Compound & Space group & Functional & Remark & Formation energy [eV/atom] \\
\hline
orthorhombic Y$_3$Pt$_2$Si$_3$ & Cmcm, orthorhombic & optPBE-vdW & doubtful: it includes the strain energy of another functional's geometry & -1.10 \\
monoclinic Y$_5$Ir$_2$O$_{12}$ & C2/m, monoclinic & SevenNet-0 (machine-learned potential) & - & -2.64 \\